Calculated properties

crystal; symmetry; case; method; remark; result
cubic GaAl3N4; P-43m, cubic; N_i; HSE06; -; "(+2/+1) thermodynamic transition level above the valence band edge 0.52 eV; (+2/+1) thermodynamic transition level below the conduction band edge 4.11 eV; (+1/0) thermodynamic transition level above the valence band edge 2.24 eV; (+1/0) thermodynamic transition level below the conduction band edge 2.39 eV; (0/-1) thermodynamic transition level above the valence band edge 3.25 eV; (0/-1) thermodynamic transition level below the conduction band edge 1.38 eV"
hexagonal C3H3InO6; P6_3, hexagonal; Mg_In; r²SCAN+rVV10 with HSE06 band edges; further charges may be stable; "zero-phonon line for electron capture in charge state 0 4.63 eV; lattice reorganization energy λ (e⁻ capture, initial q = 0) 1.57 eV; mean phonon energy Eph for capture of an electron by the 0 charge state 84 meV; classical electron capture barrier for charge state 0 1.48 eV; luminescence band maximum for radiative capture of an electron by the defect with charge 0 3.05 eV; emission linewidth at 300 K for electron capture by the 0 charge state 0.89 eV"